Calculated properties

methylated amorphous SiO2 (a model of SiOCH), with 2.8 Si-CH3 and 1.4 OH per nm², reaction O-H* + AlH3(NMe3) → O-AlH2(NMe3)* + H2 (AlH3(NMe3) = trihydrido(trimethylamine)aluminium) at a full inhibitor layer of (dimethylamino)trimethylsilane (bound by SiMe3(NMe2) + H* → SiC3H9* + C2H7N; 0.7 per nm²), 1.45 nm² cell by ωB97M-V//r2SCAN+rVV10 (remark: not checked against measurements; one patch of a glass that a learned potential made; the slab may have a lower form) → transition-state energy (relative to the separated reactants) 0.96 eV, activation barrier (from the adsorbed state) 1.55 eV, shift of the transition-state energy by the inhibitor (inhibited less uninhibited surface, each at its best site) 1.15 eV, reaction energy (from the separated reactants to the adsorbed products) -0.23 eV, reaction energy (from the separated reactants to the separated products) -0.30 eV